First-principles data

We ran rVV10 on InB3N2As2 (Pmm2) (remark: without LO-TO splitting) and found that its maximum zone-center phonon frequency (no LO-TO splitting) is 1473 cm^-1.

We ran PBEsol on trigonal Cu2InScO4 (P-3m1) (remark: without LO-TO splitting) and found that its maximum zone-center phonon frequency (no LO-TO splitting) is 731 cm^-1.

We ran PBEsol on trigonal InAlSb2 (P3m1) ((0001) plane strained biaxially by +1%) (remark: without LO-TO splitting) and found that its maximum zone-center phonon frequency (no LO-TO splitting) is 301 cm^-1.

We ran PBE on KBBF (KBe2BO3F2) (R32) ((0001) plane strained biaxially by -1.5%) (remark: without LO-TO splitting) and found that its maximum zone-center phonon frequency (no LO-TO splitting) is 1311 cm^-1.

We ran Tersoff (force field) on trigonal GeSi2 (P3m1) (under biaxial strain of -2.4% in the (11-20) plane, other dimensions fixed) (remark: without LO-TO splitting) and found that its maximum zone-center phonon frequency (no LO-TO splitting) is 552 cm^-1.

When monoclinic SiGeO4 (P21/c) is calculated with PBE (remark: without LO-TO splitting), the maximum zone-center phonon frequency (no LO-TO splitting) is 845 cm^-1.

We ran SevenNet-l3i5 (machine-learned potential) on orthorhombic MgZnSe2 (Cmmm) (remark: without LO-TO splitting) and found that its maximum zone-center phonon frequency (no LO-TO splitting) is 286 cm^-1.

When YGaSi (P-62m) is calculated with SevenNet-l3i5 (machine-learned potential) (remark: without LO-TO splitting), the maximum zone-center phonon frequency (no LO-TO splitting) is 245 cm^-1.